Computed values

Formula  Space group  System  Method  Remark  Result
1T-RhTe2  P-3m1  Br substituting for Te, 1 in 18  DFT-LDA  -  density of states within about 0.4 eV of the Fermi level 0.485 states/eV per atom
Nb2AsP  Imm2  (010) surface, 6.9 Å film  DFT (PBEsol)  doubtful: it includes the strain energy of another functional's geometry  surface energy 2.61 J/m2